Calculated properties

* homogeneous gas-phase protolytic reaction between SiHCl3 and CH3SH producing SiCl3SCH3 and H2: transition-state theory with Eckart tunneling on CCSD(T)//ωB97X-D3(BJ) (remark: the same calculation in ωB97M-V missed its lab check on rates) log₁₀[k_∞(100 °C)/(cm³ molec⁻¹ s⁻¹)] -40.8, log₁₀[k_∞(200 °C)/(cm³ molec⁻¹ s⁻¹)] -35.4, log₁₀[k_∞(300 °C)/(cm³ molec⁻¹ s⁻¹)] -31.7, log₁₀[k_∞(400 °C)/(cm³ molec⁻¹ s⁻¹)] -29.1
* corundum (aluminum oxide), substitutional As impurity at the O site, net spin 1 μB at charge 0 and 0 μB at charge -1: HISS (remark: this method missed its lab check) E(0/-1) - E_VBM 5.28 eV, E_CBM - E(0/-1) 4.16 eV
* ceria (CeO2) (space group Fm-3m), Rh on Ce's site: DD-RSH-CAM r_min(Rh–O), charge state q = +7 1.85 Å, off-center displacement of Rh (charge state +7) 0.62 Å, r_min(Rh–O), charge state q = +6 1.86 Å, off-center displacement of Rh (charge state +6) 0.56 Å, r_min(Rh–O), charge state q = +5 1.92 Å, off-center displacement of Rh (charge state +5) 0.48 Å
* β-Si3N4(0001) with 6.0 Si-H and 6.0 NH per nm², etch step (*N)2(*NH)SiH + HF(g) + H2O(g) → (*N)(*NH)SiHF + *NH + H2O(g) (HF breaking the Si-N back bond (to *N), with H2O as the proton's relay), 1.50 nm² cell: RPBE//r2SCAN+rVV10 (remark: r2SCAN+rVV10 missed its lab check on barriers) activation energy from the adsorbed state 0.93 eV, transition-state energy relative to the separated reactants 0.61 eV, ΔE‡_rev (adsorbed products → TS) 0.10 eV
* amorphous ternary oxide containing indium and zinc in a mole ratio of 5 to 1, O atom (neighbours In at 2.08 Å (which has 5 O), In at 2.14 Å (5 O), In at 2.20 Å (6 O), Zn at 2.28 Å (5 O); 3.66 Å from the defect) at an O vacancy holding two H (charge 0; as two H on metals; the missing O was bonded to 3 In; nearest metals In at 1.8 Å, In at 2.2 Å, In at 2.3 Å, In at 3.1 Å and In at 3.3 Å): HSE06 ΔSCF on r2SCAN geometries (remark: not checked against measurements; a learned potential made the glass; includes a lasting rearrangement of the glass) O 1s BE shift vs. mean O BE of the defect-free film -0.31 eV
* Hf(NMe2)4 adsorbed on bare tetragonal W2N(001), of the β-Mo2N type, coverage 0.68 per nm², intact: r2SCAN+rVV10 (remark: the surface is metastable, as it has a lower form) deformation energy of the substrate 0.64 eV, deformation energy of the adsorbate 2.52 eV, interaction term of the adsorption energy, with adsorbate and surface in their deformed geometries -8.03 eV, nonlocal vdW term of the adsorption energy -1.46 eV
* reactant complex of the gas-phase reaction Hf(N(CH3)2)3Cp + Si(NH2)4 → Hf(N(CH3)2)2(NH2)Cp + Si(NH2)3(N(CH3)2), singlet; second reactant: a molecular model of an amino group; surface modeled: silicon nitride: ωB97X-D3(BJ) entropy minus the summed entropies of the isolated reactants, all at 1 bar and 298 K -175.0 J/(mol K), net Hirshfeld charge on the first reactant moiety 0.00 e
* additional F atom in a-Ti35Si22N43, mean over cells, most stable site half filled in equilibrium with ideal F2 gas: RPBE on rescaled r2SCAN geometries (remark: not checked against measurements; the glass itself settled at a site, which makes this unsure; a site's energy may be too low, if the glass itself settled; a most stable site has a host atom moved to another place, and a lower one may have been missed; a learned potential made the glass) log10 of the gas pressure in bar at 25 °C -118.7, log10 of the gas pressure in bar at 100 °C -93.1
* α-cristobalite SiO2(101) with 4.9 single silanols per nm², reaction O-H* + SiH2(NMe2)2 → O-SiH2(NMe2)* + HNMe2 (first ligand exchange), 1.63 nm² cell: r2SCAN+rVV10 (remark: not checked against measurements) E(pre-reaction complex) − E(surface) − E(gas-phase reactant) -0.95 eV, ΔE_rxn (separated reactants → separated products, best site found) -1.05 eV
* hydroxylated anatase TiO2(001), with 4.7 terminal OH per nm², C atom (in CH3O3S; bonded to 3 H and S) of the adsorbed product of the step OH* + MeSO3H → O3SMe* + H2O, coverage 0.78 per nm²: HSE06 ΔSCF on r2SCAN+rVV10 geometries (remark: not checked against measurements; the real surface's full reconstruction is left out; the product may have lower forms) C 1s core-electron binding energy shift (ΔCEBE) from C attached to 3 H and one S in gaseous MsOH -0.92 eV
* H at an N vacancy near the interface of hexagonal BN with monolayer MoS2, 1.8 Å into the h-BN from interface 1: TASK (remark: one site in one model; a metastable level in HSE06; includes a wider rearrangement of the stack; its depth differs with its charge; the same calculation in HSE06 missed its lab check) +2/+1 transition energy above the valence-band top of single-layer MoS2 1.39 eV, +1/0 transition energy above the valence-band top of single-layer MoS2 0.35 eV
* Zn_6 adsorbed on the (2×1) O/Mo(110) surface with 0.50 ML O in triply coordinated sites, unreacted with the surface: GGA-PBEsol (remark: the same calculation in r2SCAN+rVV10 missed its lab check; a larger cell may hold a lower, longer shape; the flat form isn't level) energy difference between heaped or upright and flat-lying structures (former minus latter) 0.22 eV
* TiAl3 (titanium trialuminide) (space group I4/mmm, no. 139), D022 structure, in shear on (001) along [010], other stresses relaxed: r²SCAN length of the most stretched Ti–Al bond at 0% shear strain 2.869 Å, length of the most stretched Ti–Al bond at 1.4% shear strain 2.891 Å, length of the most stretched Ti–Al bond at 3.5% shear strain 2.925 Å, length of the most stretched Ti–Al bond at 7% shear strain 2.988 Å, length of the most stretched Ti–Al bond at 10.5% shear strain 3.057 Å, length of the most stretched Ti–Al bond at 14% shear strain 3.132 Å
* decomposition of SiCl4* to SiCl3* + Cl* over silicon-terminated tetragonal WSi2(112) with preadsorbed oxygen (2.4 atoms/nm²), 1.24 nm² cell: r2SCAN+rVV10//rev-vdW-DF2 (remark: not checked against measurements; the layer rearranges into a lower form than its reference; the surface itself rearranges; the layer has a lower arrangement that the search missed) energy of reaction with all species adsorbed separately -1.64 eV
* diamond (carbon), Al substitutional neighboring a Mg substitutional, charge 0, spin 1/2, about Cs symmetry, nucleus: C with 4 C at 1.53 to 1.55 Å, 2.43 Å from the atom with the most spin, mean of 2 alike: DD-PBE0 on HSE06 geometries isotropic HFCC for ¹³C 9.95 MHz, dipolar ¹³C hyperfine coupling constant T (A∥ = a_iso + 2T) 2.65 MHz, ∫(ρ↑ − ρ↓) dV over the atom's Voronoi cell 0.018 electrons
* wurtzite GaN (space group P63mc), Li on Ga's site next to Zn on Ga's site, net spin 1 μB at charge -2 and 0 μB at charge -3: HISS (remark: the pair isn't bound at some charges; such values missed their lab check) vertical luminescence energy for conduction-band electron capture, initial defect charge -2 0.75 eV, vertical photoionization energy for electron emission from charge state -3 2.38 eV, vertical photoluminescence energy for hole capture at charge -3 1.68 eV, vertical excitation energy from the VBM to the defect level, initial charge state -2 3.31 eV
* cleavage of the Ta–O bond by aqueous OH⁻ in the TaO(OH)2-OTaO(OH)2 cluster model of Ta2O5, 1 further explicit water, etchant at 1 mol/L, hydrolysis: ωB97M-V/C-PCM//B3LYP-D4 (remark: this method missed its lab check; includes the metal's uptake of water; the metal may hold too few waters; with so few waters the separated reactants lie too high, so the etchant seems too reactive; forms with a further bridge, which can be much lower, were left out) ΔG of the reactant complex vs. separated reactants (25 °C) -174.7 kJ/mol, activation free energy ΔG‡ for breaking the Ta-O bond at 25 °C (referenced to infinitely separated reactants) -112.3 kJ/mol, ΔG_PC relative to isolated reactants (T = 25 °C) -106.8 kJ/mol
* 4H-silicon carbide, interstitial Mo atom, 4H polytype, charge +1, spin 1/2, about C3v symmetry, nucleus: Mo with 6 Si at 2.19 to 2.57 Å and 6 C at 2.19 to 2.31 Å, part of the defect and with the most spin: DD-PBE0 on HSE06 geometries ∫(ρ↑ − ρ↓) dV over the atom's Voronoi cell 0.576 electrons
* CaF2 (calcium fluoride) (space group Fm-3m, no. 225), vacancy on the Ca sublattice neighboring a F interstitial, in its lowest form at each charge: HSE (remark: the supercell may bias an open shell's anisotropy; not checked against measurements) ΔE_form at ε_vol = -1.5% (hydrostatic), q = -2, E_F at VBM 175 meV, ΔE_form at ε_vol = +1.5% (hydrostatic), q = -2, E_F at VBM -181 meV, formation energy shift for q = -2 at E_F = E_V under -2% in-plane biaxial strain on (001), energetically preferred orientation 186 meV, formation energy shift for q = -2 at E_F = E_V under +2% in-plane biaxial strain on (001), energetically preferred orientation -617 meV, change in defect formation energy at -1% strain under uniaxial stress along [110] for charge state -2, most favorable orientation, Fermi level at the VBM 11 meV, change in defect formation energy at +1% strain under uniaxial stress along [110] for charge state -2, most favorable orientation, Fermi level at the VBM -94 meV
* single Mn impurity atom in fluorosilicate glass (FSG) (SiOF) with 7% F, charge 0, mean over cells: r²SCAN (remark: the glass is a bond-switching model) Bader charge of Mn at the start of migration 1.25 e, total magnetization at the starting point of the migration path 5 μB, d_min(Mn–X), X = any atom, migration initial state 1.84 Å, elastic strain energy of the glass network at the start of migration 7.61 eV
* amorphous ternary oxide containing gallium and zinc in a mole ratio of 5 to 1, Ga atom (neighbours O at 1.85, 1.86, 1.89, 1.94 and 2.25 Å; nearest metal Ga at 2.91 Å), defect-free, quenched sample 5: r²SCAN (remark: not checked against measurements; a learned potential made the glass) initial-state Ga 1s core-level binding energy shift relative to the Ga average in the defect-free film 0.09 eV
* rhombohedral LAO (space group R-3c, no. 167), substitutional Sr impurity at the La site neighboring a vacancy on the O sublattice, charge +1: r²SCAN (remark: such values missed their lab check) O 1s ΔBE (initial state, defective minus perfect crystal, 2-atom average at 2.3 Å from the defect center) 0.31 eV, O 1s ΔBE (initial state, defective minus perfect crystal, 2-atom average at 2.4 Å from the defect center) 0.33 eV, initial-state O 1s BE shift vs. pristine bulk (one atom, 2.9 Å from defect center) -0.02 eV, oxygen 1s initial-state chemical shift in binding energy, referenced to the perfect lattice and averaged over the 2 atoms in the lower-valued of 2 distinct sets lying 3.4 Å from the centre of the defect -0.06 eV, O 1s BE(defective) − BE(pristine), initial state only, 2-atom mean for the higher-valued of 2 kinds of site at 3.4 Å from the defect centre 0.36 eV, oxygen 1s initial-state chemical shift in binding energy, referenced to the perfect lattice and averaged over the 2 atoms in the lower-valued of 2 distinct sets lying 3.5 Å from the centre of the defect -0.03 eV
* amorphous In-Ga-Zn oxide (In:Ga:Zn = 4:1:1), In atom (with a share of the trapped electrons; neighbours O at 2.17, 2.19, 2.19 and 2.27 Å; nearest metal In at 2.99 Å; 1.89 Å from the defect) at an O vacancy with one H 2.9 Å away (charge -1; as H on metal; the missing O was bonded to 3 In and 1 Zn; the metals nearest to the vacant site are In at 1.9 Å, In at 2.1 Å, Zn at 2.2 Å, In at 2.2 Å and In at 3.6 Å): r²SCAN (remark: not checked against measurements; a learned potential made the glass; it may ionize in a larger cell; metals trap two of the electrons, and in HSE06 such forms are almost never as stable as charge +1; without the cell's charged background, about 0.2 eV higher per unit of positive charge; with the core hole its sign may differ) initial-state In 1s core-level binding energy shift relative to the In average in the defect-free film 0.32 eV, initial-state ΔBE(In 1s) vs. the same atom without the defect 0.12 eV
* PtAl2 (platinum dialuminide) (space group Fm-3m, no. 225), substitutional Sn impurity at the Pt site, rich limits set by the pure elements or spontaneous vacancies, ignoring other compounds: PBEsol on r2SCAN geometries (remark: not checked against measurements) heat of solution of bulk tin at the Pt-rich limit 2.69 eV, heat of solution of bulk tin at the Al-rich limit 0.09 eV
* a-InGaZnO4 cooled at a rate of 270 × 10¹² K/s, O atom (neighbours Ga at 1.86 Å (which has 4 O), Zn at 2.05 Å (5 O), Ga at 2.06 Å (3 O), In at 2.36 Å (5 O); 2.63 Å from the defect) at an O vacancy (charge 0; the missing O was bonded to 2 In, 1 Ga and 1 Zn; nearest metals Ga at 1.5 Å, Zn at 2.2 Å, In at 2.3 Å, In at 2.8 Å and Ga at 3.3 Å): LAK with a full core hole on r2SCAN geometries (remark: such values missed their lab check; a learned potential made the glass) shift in the O K-edge absorption threshold with respect to the same atom without the defect -0.05 eV, O K-edge absorption centroid shift relative to the same atom without the defect -0.30 eV
* amorphous InGaZnO_x (In/Ga/Zn molar ratio 5/1/3), Zn atom (bonded to 4 O; 3.87 Å from the defect) at an O vacancy holding two H (charge +2; as one H on metal and a hydroxyl; the missing O was bonded to 2 In, 1 Ga and 1 Zn; nearest metals In at 2.2 Å, Zn at 2.2 Å, In at 2.3 Å, Ga at 2.3 Å and In at 3.4 Å): HSE06 on r2SCAN geometries (remark: such values missed their lab check; a learned potential made the glass) ⁶⁷Zn quadrupolar coupling constant C_Q 28.1 MHz
* Cu (copper) (space group Fm-3m, no. 225), Mo–Mo solute pair (both atoms on Cu lattice sites), 108-site supercell, 4.41 Å apart, on lattice sites 4.37 Å apart, sharing 2 host neighbours: RPBE on rescaled r2SCAN geometries (remark: the same calculation in r2SCAN missed its lab check on indium's pairs in Cu and Ag; the interaction reaches far, so further shells and periodic images may matter) binding energy (positive for attraction) 0.175 eV
* gas-phase SiH2ClCH3 + Al(CH3)3 ligand-exchange product complex before dissociation into SiH2(CH3)2 and Al(CH3)2Cl, singlet: ωB97X-D3(BJ) Al–Cl distance (bond formed in the reaction) 2.14 Å, Mayer bond order for the aluminum–chlorine bond established in the course of the reaction 1.03
* rutile tin dioxide (space group P42/mnm, no. 136), substitutional Nb impurity at the Sn site neighboring a substitutional Zn impurity at the Sn site, charge 0, spin 1/2, about Cs symmetry, nucleus: Sn with 6 O at 2.05 to 2.07 Å, 4.8 Å from the atom with the most spin, mean of 2 alike: HSE ∫(ρ↑ − ρ↓) dV over the atom's Voronoi cell 0.000 electrons
* CHCH2NH2 adsorbate on the Co/Si-terminated CoSi2(110) facet: RPBE//rev-vdW-DF2 (remark: the same calculation in rev-vdW-DF2 missed its lab check) energy of formation from CH4(g), NH3(g) and H2(g) 2.13 eV
* an extra N atom in amorphous Mo2C, in one cell, at the highest saddle of the easiest endless path, with nearby atoms Mo 1.87, Mo 1.98, Mo 2.05 Å away, without zero-point energy: PBEsol on rescaled r2SCAN geometries (remark: not checked against measurements; a saddle's energy may be too low, if the glass itself settled; for H in metallic glasses such barriers are mostly above the measured ones; a learned potential made the glass) permeation activation energy E_P per atom with respect to N2 gas 1.30 eV
* transition state for diffusion of N into the Al-terminated θ-CuAl2(001) surface, the most weakly bound atom of an adsorbed layer of 9.6 N atoms/nm² (7 per cell), with the others left on the surface, between its most stable site on the surface and that up to 2.15 Å deep: rev-vdW-DF2 (remark: the layer reconstructs the surface, and other reconstructions may be lower; a whole plane shifted sideways, so it may depend on the slab's size) maximum host-atom displacement induced by all N atoms in the cell 1.78 Å